DFT results

| compound | symmetry | system | theory | remark | result |
|---|---|---|---|---|---|
| SrNaSb | P6_3/mmc | +0.5% [1-100] uniaxial strain | PBEsol | - | E_strained − E_unstrained 0.042 meV per atom; uniaxial stress (tension positive) 0.095 GPa |
| RuTa3 | P4/mmm | +1.5% (001) biaxial strain, out-of-plane dimension fixed | MACE-MPA-0 (machine-learned potential) | - | E_strained − E_unstrained 14.32 meV per atom; mean in-plane stress σ∥ (positive = tensile) 8.584 GPa |
| Ti4AlN3 | P63/mmc | +2.4% biaxial strain in the (0001) plane | PBEsol | - | E_strained − E_unstrained 17.61 meV per atom; mean in-plane stress σ∥ (positive = tensile) 10.25 GPa |
| Bi2CuS3F | P2_1/m | +1% [010] uniaxial strain | PBEsol | doubtful: a reported test of magnetic order or of stability may not show what is said of it | E_strained − E_unstrained -0.636 meV per atom |
| vacancy-ordered double perovskite PtCs2I6 | - | ε_biax = -0.75% in the (111) plane | r²SCAN | - | E_strained − E_unstrained 0.418 meV per atom; mean in-plane stress σ∥ (positive = tensile) -0.186 GPa |
| TaGeNi12Ga2 | I4/mmm | -4.5% (001) biaxial strain, out-of-plane dimension fixed | PET-MAD-S 1.6 (machine-learned potential) | - | E_strained − E_unstrained 69.24 meV per atom; mean in-plane stress σ∥ (positive = tensile) -24.66 GPa |
| B5PAs3Sb | R3m | -1% biaxial strain in the (0001) plane | PBEsol | - | E_strained − E_unstrained 3.200 meV per atom; mean in-plane stress σ∥ (positive = tensile) -3.645 GPa |
| InScTe3 | Cmc2_1 | uniaxially strained by -4.5% along [100], zero transverse strain | r2SCAN+D3(BJ) | - | E_strained − E_unstrained 14.52 meV per atom; uniaxial stress (tension positive) -3.223 GPa |
| Bi2UO6 | P-3m1 | ε_biax = +1% in the (0001) plane | PET-MAD-S 1.6+D3(BJ) (machine-learned potential) | - | E_strained − E_unstrained 2.319 meV per atom; mean in-plane stress σ∥ (positive = tensile) 2.658 GPa |
| Bi4Ag2Mg2Sr3 | P-3m1 | +2.4% (0001) biaxial strain, out-of-plane dimension fixed | PBEsol | - | E_strained − E_unstrained 12.10 meV per atom; mean in-plane stress σ∥ (positive = tensile) 2.553 GPa |
| Mo3NbCN3 | P3m1 | ε_biax = +0.8% in the (0001) plane | SevenNet-0 (machine-learned potential) | - | E_strained − E_unstrained 2.213 meV per atom; mean in-plane stress σ∥ (positive = tensile) 4.064 GPa |
| Al4Co3Pt | P4/mmm | -0.75% [110] uniaxial strain | PET-MAD-S 1.6 (machine-learned potential) | - | E_strained − E_unstrained 0.401 meV per atom; uniaxial stress (tension positive) -1.466 GPa |
| InGa4Al2Sb7 | R3m | -4.5% biaxial strain in the (0001) plane, other dimensions held | r²SCAN | - | E_strained − E_unstrained 55.62 meV per atom; mean in-plane stress σ∥ (positive = tensile) -7.254 GPa |
| CaRb2Se2O8 | R-3m | -2.25% (0001) biaxial strain, out-of-plane dimension fixed | r²SCAN | - | E_strained − E_unstrained 6.865 meV per atom; mean in-plane stress σ∥ (positive = tensile) -2.886 GPa |
| Al3Mo2Cu | P4/mmm | -2% biaxial strain in the (001) plane | r2SCAN+D3(BJ)-ATM | doubtful | E_strained − E_unstrained 9.429 meV per atom |
| SnRh | Pnma | ε_biax = +2.4% in the (100) plane | SevenNet-l3i5 (machine-learned potential) | doubtful: it relaxed to a cell whose proportions differ from the given one's by over 8% | E_strained − E_unstrained 6.799 meV per atom; mean in-plane stress σ∥ (positive = tensile) 2.413 GPa |
| Al4CO4 | Cmc2_1 | +0.5% [001] uniaxial strain | MACE-MPA-0 (machine-learned potential) | - | E_strained − E_unstrained 0.149 meV per atom; uniaxial stress (tension positive) 0.764 GPa |
| ordered Zn0.4Cd0.6Se0.1S0.1Te0.8 | P1 | ε_biax = -0.5% in the (001) plane | Stillinger-Weber (force field) | - | E_strained − E_unstrained 0.384 meV per atom; mean in-plane stress σ∥ (positive = tensile) -0.418 GPa |
| corundum-type Ta2Mg4O9 | P-3c1 | ε_biax = +1.5% in the (0001) plane | PBEsol | - | E_strained − E_unstrained 4.831 meV per atom; mean in-plane stress σ∥ (positive = tensile) 5.018 GPa |
| Pd8Mo | I4/mmm | ε_biax = +1.5% in the (001) plane | HSE06 | - | E_strained − E_unstrained 4.059 meV per atom; mean in-plane stress σ∥ (positive = tensile) 2.610 GPa |
| PtTe2 | P-3m1 | +2% biaxial strain in the (0001) plane | PET-OMat-S (machine-learned potential) | - | E_strained − E_unstrained 8.835 meV per atom; mean in-plane stress σ∥ (positive = tensile) 2.678 GPa |
| BaPbSn2O6 | Amm2 | -1% biaxial strain in the (001) plane | PET-OMat-S (machine-learned potential) | - | E_strained − E_unstrained 2.000 meV per atom; mean in-plane stress σ∥ (positive = tensile) -2.078 GPa |
| C12H8O4S4 | C222_1 | ε_biax = +2.4% in the (001) plane | rVV10 | - | E_strained − E_unstrained 1.968 meV per atom; mean in-plane stress σ∥ (positive = tensile) 1.035 GPa |
| In6AsP5 | P31m | +1.5% shear strain between [11-20] and [1-100] | GFN1-xTB (tight binding) | - | E_strained − E_unstrained 0.415 meV per atom; σ_shear 0.348 GPa |